Simulation summary

formula & space group & functional & result \\
\hline
rhombohedral Na3LiNb4O12 & R3 & SevenNet-l3i5 (machine-learned potential) & Voigt–Reuss–Hill shear modulus 26.03 GPa; E_Hill 71.09 GPa; Γ-point frequency of the computational cell's topmost phonon branch 873.5 1/cm; mixing enthalpy with respect to R3c LiNbO3 and R3c NaNbO3 10.13 meV per atom; VRH Poisson's ratio 0.366; polycrystalline longitudinal sound velocity 5.341 km/s \\
monoclinic Ti2GeO6 & C2 & SevenNet-0 (machine-learned potential) & Voigt–Reuss–Hill shear modulus 16.55 GPa; E_Hill 37.74 GPa; Γ-point frequency of the computational cell's topmost phonon branch 946.1 1/cm; mixing enthalpy with respect to P3221 GeO2 and P3221 TiO2 -8.831 meV per atom; VRH Poisson's ratio 0.140; polycrystalline longitudinal sound velocity 3.861 km/s \\
trigonal TiMo3C2N2 & P-3m1 & PET-OMAD-S (machine-learned potential) & Voigt–Reuss–Hill shear modulus 195.1 GPa; E_Hill 484.4 GPa; elastic stiffness constant C11 528.0 GPa; elastic stiffness constant C12 170.9 GPa; elastic stiffness constant C13 187.9 GPa; elastic stiffness constant C33 684.3 GPa \\
monoclinic Al4InP3Sb2 & Cm & PET-MAD-S 1.6 (machine-learned potential) & Voigt–Reuss–Hill shear modulus 34.40 GPa; E_Hill 87.30 GPa; Γ-point frequency of the computational cell's topmost phonon branch 412.5 1/cm; mixing enthalpy with respect to Cm In5P3Sb2 and Cm Al5P3Sb2 14.78 meV per atom; VRH Poisson's ratio 0.269; hardness (Vickers, empirical estimate) 5.194 GPa \\